First-principles data

Compound & Space group & Case & Functional & Remark & Result \\
\hline
an extra Ge atom in organosilicate glass (SiCOH) with CH2 as a quarter of its bridges & - & charge 0, mean over cells' lowest sites & r2SCAN & not checked against measurements; the glass is a bond-switching model & heat of solution relative to bulk Ge 2.06 eV; E_sol (ref. free Ge atom) -1.82 eV \\
Ni2Si (nickel silicide) & Pnma & Rh at the Si position (Rh_Si), rich limits set by the pure elements or spontaneous vacancies, ignoring other compounds & r2SCAN & not checked against measurements & dissolution energy of Rh from bulk Rh (Ni-rich) 0.73 eV; dissolution energy of Rh from bulk Rh (Si-rich) 2.31 eV \\
W2N (tungsten nitride) & I4_1/amd & K at the W position (K_W) & RPBE on r2SCAN geometries & not checked against measurements; the host's order may not be its lowest & K impurity formation energy, referenced to bulk K and bulk W 3.08 eV \\
TiSi2O6 in non-crystalline form & - & one CO2 molecule, at one cell's lowest site, centred 2.62 Å from the nearest atom of the undisturbed glass, closest contact O to Ti 2.28 Å & r2SCAN+rVV10 & not checked against measurements; a learned potential made the glass; bonds of the glass change; for the intact gas, which may also react with the glass; counted from a lower form of the glass & solution energy (relative to the free gas, negative if bound) -0.38 eV; E_sol(with ZPE) − E_sol(without ZPE) 0.04 eV \\